DFT results

| Crystal | Symmetry | Theory | Result | experimental value |
|---|---|---|---|---|
| AgMgCsS2 | Cmme, No. 67 | DD-RSH-CAM | strong-absorption onset (α = 10 μm⁻¹) 5.187 eV; R at 589 nm 11.27 %; real part of the complex refractive index at 589 nm 2.011; k at 589 nm 0.000; real part of the complex refractive index at 193 nm 2.533; k at 193 nm 1.038 | - |
| Zr2HfSiC4 | P3m1, No. 156 | r²SCAN | strong-absorption onset (α = 10 μm⁻¹) 1.566 eV; R at 589 nm 38.80 %; real part of the complex refractive index at 589 nm 3.945; k at 589 nm 1.155; real part of the complex refractive index at 193 nm 1.915; k at 193 nm 2.075 | - |
| Mg2Ag4SnGeSe8 | C2 | mBJ | strong-absorption onset (α = 10 μm⁻¹) 2.102 eV; R at 589 nm 26.79 %; real part of the complex refractive index at 589 nm 3.064; k at 589 nm 0.474; real part of the complex refractive index at 193 nm 2.251; k at 193 nm 1.650 | - |
| RhCoAs2S2 | P2_1, No. 4 | HSE | strong-absorption onset (α = 10 μm⁻¹) 2.331 eV; R at 589 nm 39.86 %; real part of the complex refractive index at 589 nm 4.425; k at 589 nm 0.024; real part of the complex refractive index at 193 nm 2.130; k at 193 nm 2.427 | - |
| HgAg2SiS4 | Pmn2_1, No. 31 | GGA-PBEsol | strong-absorption onset (α = 10 μm⁻¹) 2.170 eV; R at 589 nm 28.29 %; real part of the complex refractive index at 589 nm 3.214; k at 589 nm 0.410; real part of the complex refractive index at 193 nm 2.031; k at 193 nm 1.660 | - |
| Ge2O3 | R-3, No. 148 | rev-vdW-DF2 | strong-absorption onset (α = 10 μm⁻¹) 3.500 eV; R at 589 nm 15.12 %; real part of the complex refractive index at 589 nm 2.273; k at 589 nm 0.000; real part of the complex refractive index at 193 nm 1.910; k at 193 nm 0.836 | - |
| PbSi2C3 | P3m1, No. 156 | v2-sregTM | strong-absorption onset (α = 10 μm⁻¹) 2.558 eV; R at 589 nm 29.79 %; real part of the complex refractive index at 589 nm 3.395; k at 589 nm 0.160; real part of the complex refractive index at 193 nm 2.711; k at 193 nm 2.837 | - |
| PtSnS2Se2 | C2/m, No. 12 | mTASK | strong-absorption onset (α = 10 μm⁻¹) 2.107 eV; R at 589 nm 34.66 %; real part of the complex refractive index at 589 nm 3.803; k at 589 nm 0.463; real part of the complex refractive index at 193 nm 2.187; k at 193 nm 1.512 | - |
| AlCuBr4 | C2, No. 5 | revM06 | strong-absorption onset (α = 10 μm⁻¹) 7.112 eV; R at 589 nm 7.923 %; real part of the complex refractive index at 589 nm 1.784; k at 589 nm 0.000; real part of the complex refractive index at 193 nm 2.091; k at 193 nm 0.096 | - |
| Mg4NbSbAs6 | Cm | sX-LDA | strong-absorption onset (α = 10 μm⁻¹) 1.660 eV; R at 589 nm 37.10 %; real part of the complex refractive index at 589 nm 3.580; k at 589 nm 1.338; real part of the complex refractive index at 193 nm 1.623; k at 193 nm 2.014 | - |
| GaAlIn2O6 | Cm, No. 8 | TASK | strong-absorption onset (α = 10 μm⁻¹) 5.109 eV; R at 589 nm 7.509 %; real part of the complex refractive index at 589 nm 1.755; k at 589 nm 0.000; real part of the complex refractive index at 193 nm 1.912; k at 193 nm 0.293 | - |
| VNbSc2O8 | Amm2, No. 38 | r²SCAN | strong-absorption onset (α = 10 μm⁻¹) 4.117 eV; R at 589 nm 13.92 %; real part of the complex refractive index at 589 nm 2.190; k at 589 nm 0.000; real part of the complex refractive index at 193 nm 2.166; k at 193 nm 1.181 | - |
| WTeO6 | R-3 | SCAN | strong-absorption onset (α = 10 μm⁻¹) 3.183 eV; R at 589 nm 19.42 %; real part of the complex refractive index at 589 nm 2.575; k at 589 nm 0.000; real part of the complex refractive index at 193 nm 1.267; k at 193 nm 1.230 | - |
| SnZn2Se3S | Cm, No. 8 | GGA-PBEsol | strong-absorption onset (α = 10 μm⁻¹) 1.918 eV; R at 589 nm 28.93 %; real part of the complex refractive index at 589 nm 3.208; k at 589 nm 0.589; real part of the complex refractive index at 193 nm 2.077; k at 193 nm 2.276 | - |
| In2GaN3 | Cc, No. 9 | GW (G0W0 from HSE06) | strong-absorption onset (α = 10 μm⁻¹) 2.447 eV; R at 589 nm 19.40 %; real part of the complex refractive index at 589 nm 2.518; k at 589 nm 0.346; real part of the complex refractive index at 193 nm 2.500; k at 193 nm 1.047 | - |
| AgCuNa4Cs2O4 | Cmmm, No. 65 | MS1 | strong-absorption onset (α = 10 μm⁻¹) 3.459 eV; R at 589 nm 12.81 %; real part of the complex refractive index at 589 nm 2.115; k at 589 nm 0.000; real part of the complex refractive index at 193 nm 1.260; k at 193 nm 1.301 | - |
| SnC2N4 | Pn-3m, No. 224 | HSE | strong-absorption onset (α = 10 μm⁻¹) 6.139 eV; R at 589 nm 3.859 %; real part of the complex refractive index at 589 nm 1.489; k at 589 nm 0.000; real part of the complex refractive index at 193 nm 2.260; k at 193 nm 0.453 | - |
| Ag2GeS3 | Cmc2_1, No. 36 | DD-r2SCANH | strong-absorption onset (α = 10 μm⁻¹) 2.569 eV; R at 589 nm 24.71 %; real part of the complex refractive index at 589 nm 2.969; k at 589 nm 0.149; real part of the complex refractive index at 193 nm 2.276; k at 193 nm 1.457 | - |
| Mg4SeO3 | Pm-3m | LAK | strong-absorption onset (α = 10 μm⁻¹) 5.340 eV; R at 589 nm 10.44 %; real part of the complex refractive index at 589 nm 1.955; k at 589 nm 0.000; real part of the complex refractive index at 193 nm 2.752; k at 193 nm 0.492 | - |
| CdMg2S2Se | Cmc2_1, No. 36 | HSE | strong-absorption onset (α = 10 μm⁻¹) 4.554 eV; R at 589 nm 13.44 %; real part of the complex refractive index at 589 nm 2.158; k at 589 nm 0.000; real part of the complex refractive index at 193 nm 2.503; k at 193 nm 1.356 | - |
| AgTl2KH4 | Imm2, No. 44 | EV93 | strong-absorption onset (α = 10 μm⁻¹) 2.471 eV; R at 589 nm 26.93 %; real part of the complex refractive index at 589 nm 3.143; k at 589 nm 0.206; real part of the complex refractive index at 193 nm 1.272; k at 193 nm 1.225 | - |
| HfCu2SeS2 | P2_1/m, No. 11 | HSE | strong-absorption onset (α = 10 μm⁻¹) 2.657 eV; R at 589 nm 28.30 %; real part of the complex refractive index at 589 nm 3.263; k at 589 nm 0.172; real part of the complex refractive index at 193 nm 2.064; k at 193 nm 1.357 | - |
| corundum-type In2O3 | R-3c, No. 167 | HSEsol | strong-absorption onset (α = 10 μm⁻¹) 3.784 eV; R at 589 nm 11.85 %; real part of the complex refractive index at 589 nm 2.050; k at 589 nm 0.000; real part of the complex refractive index at 193 nm 2.193; k at 193 nm 0.489 | In2O3 (Ia-3): refractive index = 2.1 |
| Na3AsS4 | Pmn21 | GGA-PBEsol | strong-absorption onset (α = 10 μm⁻¹) 2.848 eV; R at 589 nm 14.91 %; real part of the complex refractive index at 589 nm 2.258; k at 589 nm 0.000; real part of the complex refractive index at 193 nm 1.852 | - |
| Hg3Mg2SSe4 | Cm, No. 8 | HSE | strong-absorption onset (α = 10 μm⁻¹) 2.291 eV; R at 589 nm 22.72 %; real part of the complex refractive index at 589 nm 2.749; k at 589 nm 0.417; real part of the complex refractive index at 193 nm 2.466; k at 193 nm 1.345 | - |
| SiC2N4 | Pn-3m, No. 224 | GGA-PBEsol | strong-absorption onset (α = 10 μm⁻¹) 4.353 eV; R at 589 nm 7.959 %; real part of the complex refractive index at 589 nm 1.786; k at 589 nm 0.000; real part of the complex refractive index at 193 nm 1.128; k at 193 nm 1.137 | - |
| Li2SiS3 | Imm2, No. 44 | r²SCAN | strong-absorption onset (α = 10 μm⁻¹) 4.750 eV; R at 589 nm 14.49 %; real part of the complex refractive index at 589 nm 2.229; k at 589 nm 0.003; real part of the complex refractive index at 193 nm 2.383; k at 193 nm 1.417 | - |
| Mg2NF | Fd-3m, No. 227 | HSE | strong-absorption onset (α = 10 μm⁻¹) 5.294 eV; R at 589 nm 9.238 %; real part of the complex refractive index at 589 nm 1.873; k at 589 nm 0.009; real part of the complex refractive index at 193 nm 2.031; k at 193 nm 0.323 | - |
| Sr2TeSeV4O16 | C2/m, No. 12 | HSE | strong-absorption onset (α = 10 μm⁻¹) 3.078 eV; R at 589 nm 16.60 %; real part of the complex refractive index at 589 nm 2.375; k at 589 nm 0.000; real part of the complex refractive index at 193 nm 2.272; k at 193 nm 1.018 | - |
| GaCuTeS | Cc, No. 9 | M06-HF | strong-absorption onset (α = 10 μm⁻¹) 7.380 eV; R at 589 nm 13.71 %; real part of the complex refractive index at 589 nm 2.176; k at 589 nm 0.000; real part of the complex refractive index at 193 nm 2.617; k at 193 nm 0.000 | - |
| CuAgHgSiSe2Te2 | Aem2 | r²SCAN | strong-absorption onset (α = 10 μm⁻¹) 1.603 eV; R at 589 nm 33.98 %; real part of the complex refractive index at 193 nm 1.887; k at 193 nm 1.782 | - |
| PbRhTiLi | F-43m, No. 216 | GGA-PBEsol | strong-absorption onset (α = 10 μm⁻¹) 1.374 eV; R at 589 nm 60.10 %; real part of the complex refractive index at 589 nm 3.908; k at 589 nm 3.884; real part of the complex refractive index at 193 nm 1.290; k at 193 nm 2.155 | - |